[hybrid DFT (HSE06)] monoclinic HfO2 in P21/c, Y on Hf's site, charge +1, spin 1, about C1 symmetry, nucleus: O with 3 Hf at 2.05 to 2.16 Å, 2.67 Å from the atom with the most spin (remark: a lower, rearranged state exists): net p-electron spin within the atom's projector augmented-wave sphere = 0.051 electrons
[hybrid DFT (HSE06)] β-silicon nitride in P6₃/m, Cᵢ defect, charge +1, spin 1/2, about C1 symmetry, nucleus: N with 1 C at 1.36 Å and 2 Si at 1.72 Å, 1.36 Å from the atom with the most spin: net p-electron spin within the atom's projector augmented-wave sphere = 0.024 electrons
[hybrid DFT (HSE06)] IGZO in P2/m, N_{O}-V_{In} pair, Ga and Zn ordered in rows, charge 0, spin 1, on the In site with 6 O at a mean 2.19 Å and the O site with 1 Ga and 3 In at a mean 2.15 Å, about C1 symmetry, nucleus: O with 1 Zn at 2.02 Å and 3 In at 2.13 to 2.17 Å, 2.97 Å from the atom with the most spin: net p-electron spin within the atom's projector augmented-wave sphere = 0.026 electrons
[hybrid DFT (HSE06)] alpha-quartz silica, Nᵢ defect, charge -2, spin 1/2, about C1 symmetry, nucleus: O with 2 Si at 1.71 to 1.76 Å, part of the defect, 2.14 Å from the atom with the most spin (remark: this charge is never the stable one): net p-electron spin within the atom's projector augmented-wave sphere = 0.221 electrons
[hybrid DFT (HSE06)] HfZrO4 in Pc, C on O's site next to interstitial H, polar orthorhombic phase, Hf and Zr in alternate (001) planes, charge 0, spin 1/2, on the O site with 2 Hf and 1 Zr at a mean 2.11 Å, about C1 symmetry, nucleus: O with 2 Zr at 2.03 to 2.14 Å and 1 Hf at 2.18 Å, 2.76 Å from the atom with the most spin (remark: this charge is never the stable one): net p-electron spin within the atom's projector augmented-wave sphere = 0.031 electrons
[hybrid DFT (HSE06)] bixbyite indium oxide, Cr_{In} defect, charge +1, spin 1, on the In site with 6 O at a mean 2.19 Å, about C2 symmetry, nucleus: O with 1 Cr at 1.91 Å and 3 In at 2.26 to 2.32 Å, 1.91 Å from the atom with the most spin, mean of 2 alike: net p-electron spin within the atom's projector augmented-wave sphere = -0.039 electrons
[hybrid DFT (HSE06)] rutile tin dioxide, Fe_{Sn} defect, charge -1, spin 5/2, about D2h symmetry, nucleus: O with 2 Sn at 2.03 to 2.04 Å and 1 Fe at 2.04 Å, 2.04 Å from the atom with the most spin, mean of 4 alike: net p-electron spin within the atom's projector augmented-wave sphere = 0.076 electrons
[hybrid DFT (HSE06)] aluminum nitride, As_{Al} defect, charge +1, spin 1/2, about Cs symmetry, nucleus: N with 1 As at 1.92 Å and 3 Al at 1.93 to 1.95 Å, 3.19 Å from the atom with the most spin (remark: this charge is never the stable one): net p-electron spin within the atom's projector augmented-wave sphere = 0.049 electrons
[hybrid DFT (HSE06)] corundum (alumina), F_{O}-V_{O} pair, charge 0, spin 1/2, about C1 symmetry, nucleus: O with 4 Al at 1.85 to 2.02 Å, 3.05 Å from the atom with the most spin: net p-electron spin within the atom's projector augmented-wave sphere = 0.022 electrons
[hybrid DFT (HSE06)] beta-gallium oxide in C2/m, Oᵢ-Oᵢ pair, charge +1, spin 1/2, about C1 symmetry, nucleus: O with 1 O at 1.31 Å and 2 Ga at 2.03 to 2.08 Å, 1.31 Å from the atom with the most spin (remark: this charge is never the stable one): net p-electron spin within the atom's projector augmented-wave sphere = 0.334 electrons
[hybrid DFT (HSE06)] zircon-type hafnium silicate, N_{O}-V_{O} pair, charge +2, spin 1/2, about Cs symmetry, nucleus: O with 1 Si at 1.63 Å and 2 Hf at 2.09 to 2.35 Å, 2.91 Å from the atom with the most spin, mean of 2 alike: net p-electron spin within the atom's projector augmented-wave sphere = 0.011 electrons
[hybrid DFT (HSE06)] gallium nitride, Mg_{Ga}-V_{Ga} pair, charge -1, spin 3/2, about C1 symmetry, nucleus: N with 2 Ga at 1.89 Å and 1 Mg at 2.01 Å, with the most spin: net p-electron spin within the atom's projector augmented-wave sphere = 0.534 electrons
[hybrid DFT (HSE06)] rutile titanium dioxide, V_{O} defect, charge 0, spin 1, about C1 symmetry, nucleus: O with 3 Ti at 1.75 to 2.03 Å, 5.78 Å from the atom with the most spin: net p-electron spin within the atom's projector augmented-wave sphere = -0.009 electrons
[hybrid DFT (HSE06)] monoclinic ZrO2 in P21/c, Ge on Zr's site, charge +1, spin 1/2, about C1 symmetry, nucleus: O with 3 Zr at 2.14 to 2.21 Å, with the most spin: net p-electron spin within the atom's projector augmented-wave sphere = 0.635 electrons
[hybrid DFT (HSE06)] zinc oxide, V_{Zn}-Hᵢ pair, charge +1, spin 1, about Cs symmetry, nucleus: O with 4 Zn at 1.95 to 1.98 Å, 3.04 Å from the atom with the most spin, mean of 2 alike: net p-electron spin within the atom's projector augmented-wave sphere = 0.030 electrons
[hybrid DFT (HSE06)] disilicon dinitride oxide in Cmc2₁, Al_{Si} defect, charge 0, spin 1/2, about C1 symmetry, nucleus: N with 2 Si at 1.76 Å and 1 Al at 1.93 Å, with the most spin: net p-electron spin within the atom's projector augmented-wave sphere = 0.500 electrons